Calculated properties

zinc-blende InP in F-43m, Be on In's site next to Si on In's site, in its lowest form at each charge / DD-r2SCAN / P_min (q = 0), lowest principal value of the elastic dipole tensor Pij (P > 0 for expansion) -18.3 eV / second-largest principal component of the elastic dipole tensor for charge state 0 (positive if the defect expands the lattice) -18.2 eV / highest principal component of the elastic dipole tensor, P_max (charge state 0, positive for expansion of the host) -17.6 eV